{"compound": "gaseous CrOF⁺", "system": "triplet, cation of: fluorooxochromium", "method": "ωB97X-D3(BJ)", "Hirshfeld atomic charge of Cr [e]": 1.29, "Hirshfeld atomic charge of O [e]": -0.10, "Hirshfeld atomic charge of F [e]": -0.18, "Hirshfeld spin population ρ_spin(Cr)": 2.26, "Hirshfeld spin population ρ_spin(O)": -0.32, "Hirshfeld spin population ρ_spin(F)": 0.05}
{"compound": "surface-bound CH₃NCH₂ on (101̄1)-oriented hexagonal MoSi₂ with silicon termination", "method": "optB88-vdW//rev-vdW-DF2", "remark": "the same calculation in rev-vdW-DF2 missed its lab check", "E_ads (negative if bound) [eV]": -1.99, "formation energy w.r.t. CH₄(g) + NH₃(g) + H₂(g) [eV]": 1.06}
{"compound": "gaseous CrCp⁻", "system": "septet, anion of: (cyclopentadienyl)chromium", "method": "ωB97M-V//ωB97X-D3(BJ)", "remark": "the quintet is spin-contaminated, so the true gap may differ much", "quintet electronic energy relative to the septet [eV]": 0.31}
{"compound": "molybdenum silicide (Mo₃Si)", "space_group": "Pm3̄n", "system": "bound F–vacancy pair, with the vacancy on the Mo site,, 3 Mo and 3 Si around the fluorine atom", "method": "r2SCAN meta-GGA", "remark": "rough, from a coarse k-mesh", "V_rel [Å3]": -1.3}
{"compound": "gas-phase electron-impact dissociative ionization Rh(NH₂) + e⁻ → Rh⁺ + NH₂ + 2e⁻", "method": "B2GP-PLYP-D3(BJ)//ωB97X-D3(BJ)", "remark": "not checked against measurements; an atom's spin-orbit lowering may be too small", "thermodynamic threshold (T = 0 K) [eV]": 9.89}
{"compound": "dehydrated a-SiO₂ surface carrying free OH groups (1.4 per nm²) alongside strained, exposed Si atoms", "system": "C atom (bonded to 2 H and 2 C; one of 2 alike) of intact adsorbed BuNH2, adsorbate coverage of 0.69 per nm²", "method": "r2SCAN ΔSCF on r2SCAN+rVV10 geometries", "remark": "not checked against measurements; one small patch, and a learned potential made the glass; the surface is metastable, as it has a lower form", "core-level C 1s binding-energy shift (relative to C bonded to 2 H and 2 C in gaseous BuNH2, 1.52 and 1.52 Å from its heavy neighbours) [eV]": 0.27, "initial-state part of the C 1s shift (relative to C bonded to 2 H and 2 C in gaseous BuNH2, 1.52 and 1.52 Å from its heavy neighbours) [eV]": 0.95, "final-state (screening) part of the C 1s shift (relative to C bonded to 2 H and 2 C in gaseous BuNH2, 1.52 and 1.52 Å from its heavy neighbours) [eV]": -0.68}
{"compound": "monoclinic HfO₂", "space_group": "P2₁/c", "system": "lithium at an interstitial site (Liᵢ), ground-state configuration in each charge state", "method": "HSE06 hybrid DFT", "remark": "not checked against measurements", "relaxation volume for q = +1, EF at the VBM [Å3]": 2.6, "trace of the relaxation volume tensor for q = +1, EF at the CBM [Å3]": 2.6, "rate of change of the formation energy with equibiaxial tensile strain in (001), charge +1, Fermi level at the top of the valence band [meV/%]": -27, "first derivative of the defect formation energy with respect to tensile strain, [100] uniaxial stress, q = +1, Fermi level pinned at the top of the valence band [meV/%]": -4}
{"compound": "La₂Ni₂Zn intermetallic", "space_group": "Immm", "system": "r2SCAN-optimized geometry with lattice parameters a < b < c", "method": "HSE06 + Boltzmann transport with a constant mean free path", "remark": "not checked against measurements", "transverse ordinary magnetoresistance Δρ/ρ0 (three-axis mean, B × mean free path = 100 T·nm) [%]": 2.3, "transverse ordinary magnetoresistance Δρ/ρ0 (three-axis mean, B × mean free path = 1000 T·nm) [%]": 58, "orbital Δρ/ρ (B ∥ I, three-axis average, Bℓ = 100 T nm) [%]": 0.91, "orbital Δρ/ρ (B ∥ I, three-axis average, Bℓ = 1000 T nm) [%]": 22}
{"compound": "4H-SiC", "space_group": "P6₃mc", "system": "silicon-site boron paired with hydrogen at an interstitial site (B_{Si}–Hᵢ), 4H polytype, charge -1, spin 1/2, on the hexagonal site of Si, about C3v symmetry, nucleus: Si with 4 C at 1.88 to 1.91 Å, 3.09 Å from the atom with the most spin, mean of 6 alike", "method": "r2SCAN on HSE06 geometries", "∫(ρ↑ − ρ↓) dV over the atom's Voronoi cell [electrons]": 0.019}
{"compound": "beryllium boride (Be₄B)", "space_group": "P4/nmm", "system": "r²SCAN geometry", "method": "HSE06 + Boltzmann transport with a constant mean free path", "remark": "the same calculation in r2SCAN missed its lab check; so anisotropic that a polycrystal's value can lie far from the mean", "ordinary low-field Hall coefficient RH for B ∥ a at 295 K (negative for electrons) [×10⁻¹⁰ m³/C]": 1.30, "ordinary weak-field Hall coefficient at 295 K with the field along the c axis (negative for electron-like carriers) [×10⁻¹⁰ m³/C]": -0.563, "direction-averaged ordinary low-field Hall coefficient RH at 295 K (negative for electrons) [×10⁻¹⁰ m³/C]": 0.679}
{"compound": "TiN (100), bare", "system": "MoCl5 adsorbed on a full inhibitor layer of butylphosphonic acid (bound by BuPO3H2 → PC4H10O3* + ½ H2; 5.6 per nm²), cell footprint 1.78 nm², gas pressure set to 10 Pa", "method": "transition-state theory on r2SCAN+rVV10", "remark": "not checked against measurements; the adsorbed precursor is ionized, so this holds only at about one per cell; with estimated vibrations", "log10 of the equilibrium site occupancy (fraction of sites) by the intact molecule at 400 °C, neglecting reactions": -3.9}
{"compound": "clean W(110) compared with amorphous HfO₂ with an OH density of 6.7 nm⁻²", "system": "initial uptake of MoO2Cl2 after the inhibitor 3-hexyne (100 Pa; a layer with a one-molecule gap in each cell wherever it stays), p_precursor = 10 Pa", "method": "transition-state theory on r2SCAN+rVV10 (no better than guessing on published processes)", "remark": "this method missed its lab check on sticking probabilities; first steps on ideal surfaces, not a film's selectivity; one patch of a glass that a learned potential made; this approach missed its lab check on selectivity; uptake on W(110) may be too high", "log10 of the relative uptake rate on W(110) versus HfO₂ at 250 °C": 0.0, "log10 of the relative uptake rate on W(110) versus HfO₂ at 400 °C": 0.0, "log10 of the relative uptake rate on W(110) versus HfO₂ at 550 °C": 0.0}